Computed values

r2SCAN+rVV10 shifted to the HSE06 gap run on C6H15ClN2O [P21] finished: long-wavelength limit of the optical refractive index n∞ = 1.58, high-frequency dielectric constant = 2.51, n at 589 nm = 1.60, long-wavelength Δn = 0.064, refractive-index anisotropy at 589 nm = 0.068, νd = 56